We ran SevenNet-0 (machine-learned potential) on AlPtZr (P63/mmc, #194) and found that its elastic constant C44 is 34.23 GPa, its Poisson's ratio (Hill average) is 0.397, its longitudinal speed of sound in a polycrystal is 4.458 km/s, its transverse speed of sound in a polycrystal is 1.842 km/s and its elastic Debye temperature is 238.8 K.
When Sr2CuGa (R3m) is calculated with MACE-MPA-0 (machine-learned potential), the elastic constant C44 is 6.99 GPa, the Poisson's ratio (Hill average) is 0.280, the longitudinal speed of sound in a polycrystal is 2.894 km/s, the transverse speed of sound in a polycrystal is 1.600 km/s and the elastic Debye temperature is 164.2 K.
When Ga5InN5As (P3m1, #156) is calculated with PET-OMat-S+D3(BJ) (machine-learned potential), the elastic constant C44 is 54.38 GPa, the Poisson's ratio (Hill average) is 0.293, the Vickers hardness (empirical estimate) is 9.435 GPa, the longitudinal speed of sound in a polycrystal is 5.898 km/s, the transverse speed of sound in a polycrystal is 3.191 km/s and the elastic Debye temperature is 442.9 K.
We ran PET-OMat-S (machine-learned potential) on NiPdSi (P4/nmm, #129) and found that its elastic constant C44 is 62.29 GPa, its Poisson's ratio (Hill average) is 0.350, its longitudinal speed of sound in a polycrystal is 5.640 km/s, its transverse speed of sound in a polycrystal is 2.705 km/s and its elastic Debye temperature is 386.7 K.
We ran PET-OMat-S (machine-learned potential) on GaIn3Sb4 (I-42m, #121) and found that its elastic constant C44 is 26.00 GPa, its Poisson's ratio (Hill average) is 0.281, its Vickers hardness (empirical estimate) is 2.854 GPa, its longitudinal speed of sound in a polycrystal is 3.400 km/s, its transverse speed of sound in a polycrystal is 1.876 km/s and its elastic Debye temperature is 190.6 K.
We ran GGA-PBEsol on HgCd2Se2Te (P3m1, #156) and found that its elastic constant C44 is 12.38 GPa, its Poisson's ratio (Hill average) is 0.366, its longitudinal speed of sound in a polycrystal is 3.203 km/s, its transverse speed of sound in a polycrystal is 1.471 km/s and its elastic Debye temperature is 158.2 K.
When GaPt2TiSr (I-4m2, #119) is calculated with PET-MAD-S 1.6 (machine-learned potential), the elastic constant C44 is 41.45 GPa, the Poisson's ratio (Hill average) is 0.347, the longitudinal speed of sound in a polycrystal is 3.878 km/s, the transverse speed of sound in a polycrystal is 1.877 km/s and the elastic Debye temperature is 230.7 K.
We ran PET-OMAD-S+D3(BJ) (machine-learned potential) on Cd3ZnTe4 (R3m, #160) and found that its elastic constant C44 is 12.81 GPa, its Poisson's ratio (Hill average) is 0.356, its longitudinal speed of sound in a polycrystal is 3.318 km/s, its transverse speed of sound in a polycrystal is 1.569 km/s and its elastic Debye temperature is 166.6 K.
When Co3Hf5 (P4/mmm, #123) is calculated with SevenNet-0 (machine-learned potential), the elastic constant C44 is 20.15 GPa, the Poisson's ratio (Hill average) is 0.425, the longitudinal speed of sound in a polycrystal is 3.577 km/s, the transverse speed of sound in a polycrystal is 1.295 km/s and the elastic Debye temperature is 168.9 K.
We ran MACE-MPA-0 (machine-learned potential) on PtLi5 (P-62m, #189) and found that its elastic constant C44 is 11.53 GPa, its Poisson's ratio (Hill average) is 0.328, its longitudinal speed of sound in a polycrystal is 3.210 km/s, its transverse speed of sound in a polycrystal is 1.623 km/s and its elastic Debye temperature is 216.8 K.
We ran GGA-PBEsol on MgCd3S3Te (P3m1, #156) and found that its elastic constant C44 is 12.89 GPa, its Poisson's ratio (Hill average) is 0.365, its longitudinal speed of sound in a polycrystal is 3.996 km/s, its transverse speed of sound in a polycrystal is 1.841 km/s and its elastic Debye temperature is 207.6 K.
We ran GGA-PBEsol on PtNb7 (P4/mmm, #123) and found that its elastic constant C44 is 65.39 GPa, its Poisson's ratio (Hill average) is 0.343, its longitudinal speed of sound in a polycrystal is 5.383 km/s, its transverse speed of sound in a polycrystal is 2.629 km/s and its elastic Debye temperature is 340.9 K.
When Mg3HgZn2Te6 (P3m1) is calculated with PET-OMat-S+D3(BJ) (machine-learned potential), the elastic constant C44 is 10.47 GPa, the Poisson's ratio (Hill average) is 0.356, the longitudinal speed of sound in a polycrystal is 3.353 km/s, the transverse speed of sound in a polycrystal is 1.587 km/s and the elastic Debye temperature is 167.9 K.
We ran PET-OMAD-S (machine-learned potential) on AlZrC2 (P4/mmm, #123) and found that its elastic constant C44 is 72.46 GPa, its Poisson's ratio (Hill average) is 0.272, its longitudinal speed of sound in a polycrystal is 8.079 km/s, its transverse speed of sound in a polycrystal is 4.524 km/s and its elastic Debye temperature is 664.2 K.
We ran PET-OMAD-S (machine-learned potential) on AlCuRu2 (P4/mmm, #123) and found that its elastic constant C44 is 149.6 GPa, its Poisson's ratio (Hill average) is 0.322, its longitudinal speed of sound in a polycrystal is 5.908 km/s, its transverse speed of sound in a polycrystal is 3.025 km/s and its elastic Debye temperature is 431.9 K.
When TiPt2 (I4/mmm) is calculated with PET-OMat-S (machine-learned potential) (remark: doubtful: the cell is unstable against strain in DFT), the elastic constant C44 is 75.54 GPa and the Poisson's ratio (Hill average) is 0.420.
When Pt3Pd5 (R-3m) is calculated with EAM (force field), the elastic constant C44 is 55.01 GPa, the Poisson's ratio (Hill average) is 0.386, the longitudinal speed of sound in a polycrystal is 4.647 km/s, the transverse speed of sound in a polycrystal is 2.005 km/s and the elastic Debye temperature is 275.5 K.
When InYO2S (P4mm, #99) is calculated with SevenNet-l3i5+D3(BJ) (machine-learned potential), the elastic constant C44 is 10.30 GPa, the Poisson's ratio (Hill average) is 0.358, the longitudinal speed of sound in a polycrystal is 4.846 km/s, the transverse speed of sound in a polycrystal is 2.280 km/s and the elastic Debye temperature is 293.2 K.
We ran GGA-PBEsol on Mg2SiTe4 (I-42m, #121) and found that its elastic constant C44 is 14.45 GPa, its highest zone-centre vibration of the computed cell is 365.8 cm⁻¹, its Poisson's ratio (Hill average) is 0.333, its longitudinal speed of sound in a polycrystal is 2.868 km/s, its transverse speed of sound in a polycrystal is 1.434 km/s and its elastic Debye temperature is 148.5 K.
When SrBeSbH (P3m1) is calculated with PET-OMAD-S (machine-learned potential), the elastic constant C44 is 39.70 GPa, the Poisson's ratio (Hill average) is 0.200, the longitudinal speed of sound in a polycrystal is 4.489 km/s, the transverse speed of sound in a polycrystal is 2.749 km/s and the elastic Debye temperature is 342.3 K.
When ZnY2GeO6 (R-3) is calculated with PET-OMat-S (machine-learned potential), the elastic constant C44 is 41.57 GPa, the Poisson's ratio (Hill average) is 0.320, the longitudinal speed of sound in a polycrystal is 5.713 km/s, the transverse speed of sound in a polycrystal is 2.938 km/s and the elastic Debye temperature is 432.2 K.
We ran EAM (force field) on AgCu5 (P-6m2, #187) and found that its elastic constant C44 is 17.98 GPa, its Poisson's ratio (Hill average) is 0.409, its longitudinal speed of sound in a polycrystal is 4.016 km/s, its transverse speed of sound in a polycrystal is 1.573 km/s and its elastic Debye temperature is 225.4 K.
When ZnNi6Ta (P-6m2, #187) is calculated with PET-OMat-S (machine-learned potential), the elastic constant C44 is 61.57 GPa, the Poisson's ratio (Hill average) is 0.330, the longitudinal speed of sound in a polycrystal is 5.300 km/s, the transverse speed of sound in a polycrystal is 2.667 km/s and the elastic Debye temperature is 390.6 K.
We ran GGA-PBEsol on AgPdPtSb (F-43m, #216) and found that its elastic constant C44 is 50.98 GPa and its Poisson's ratio (Hill average) is 0.438.
We ran PET-MAD-S 1.6 (machine-learned potential) on Al3AsSb2 (P-3m1, #164) and found that its elastic constant C44 is 43.08 GPa, its Poisson's ratio (Hill average) is 0.304, its longitudinal speed of sound in a polycrystal is 4.745 km/s, its transverse speed of sound in a polycrystal is 2.518 km/s and its elastic Debye temperature is 300.3 K.
When CuPdLa2 (P4/mmm, #123) is calculated with PET-OMat-S (machine-learned potential), the elastic constant C44 is 9.89 GPa, the Poisson's ratio (Hill average) is 0.402, the longitudinal speed of sound in a polycrystal is 3.145 km/s, the transverse speed of sound in a polycrystal is 1.273 km/s and the elastic Debye temperature is 147.4 K.
When SnGaCo (F-43m, #216) is calculated with GGA-PBEsol, the elastic constant C44 is 45.11 GPa, the Poisson's ratio (Hill average) is 0.332, the longitudinal speed of sound in a polycrystal is 4.713 km/s, the transverse speed of sound in a polycrystal is 2.364 km/s and the elastic Debye temperature is 308.6 K.
When Cu2YLaGe2 (P-3m1, #164) is calculated with PET-MAD-S 1.6 (machine-learned potential), the elastic constant C44 is 50.65 GPa, the Poisson's ratio (Hill average) is 0.240, the longitudinal speed of sound in a polycrystal is 4.683 km/s, the transverse speed of sound in a polycrystal is 2.737 km/s and the elastic Debye temperature is 330.0 K.
We ran PET-OMat-S (machine-learned potential) on NiAl4Sn (P4/mmm) and found that its elastic constant C44 is 11.32 GPa, its Poisson's ratio (Hill average) is 0.342, its longitudinal speed of sound in a polycrystal is 4.997 km/s, its transverse speed of sound in a polycrystal is 2.447 km/s and its elastic Debye temperature is 306.9 K.
We ran PET-OMat-S (machine-learned potential) on NiAg3 (P4/mmm) and found that its elastic constant C44 is 53.58 GPa, its Poisson's ratio (Hill average) is 0.380, its longitudinal speed of sound in a polycrystal is 3.771 km/s, its transverse speed of sound in a polycrystal is 1.657 km/s and its elastic Debye temperature is 221.5 K.
We ran GFN1-xTB (tight binding) on TaTi7C4 (R3m, #160) and found that its elastic constant C44 is 94.85 GPa, its Poisson's ratio (Hill average) is 0.297, its longitudinal speed of sound in a polycrystal is 7.115 km/s, its transverse speed of sound in a polycrystal is 3.824 km/s and its elastic Debye temperature is 557.6 K.
We ran MACE-MPA-0+D3(BJ) (machine-learned potential) on Zn5HgCdS7 (R3m, #160) and found that its elastic constant C44 is 19.68 GPa, its Poisson's ratio (Hill average) is 0.348, its longitudinal speed of sound in a polycrystal is 4.609 km/s, its transverse speed of sound in a polycrystal is 2.223 km/s and its elastic Debye temperature is 269.2 K.